## CuBTeSe [Cc]
PBEsol results
mean distance from the Te site to its 2 nearest neighbours: 2.281 Å

## CsVTe₂ (cesium vanadium telluride) [C2/c]
r2SCAN results
mean distance from the Te site to its 2 nearest neighbours: 2.629 Å

## CsGaTe₂ (cesium gallium telluride) [C2/c]
r2SCAN results
mean distance from the Te site to its 2 nearest neighbours: 2.640 Å

## NaAlTe₂ (sodium aluminum telluride) [C2]
r2SCAN results
mean distance from the Te site to its 2 nearest neighbours: 2.632 Å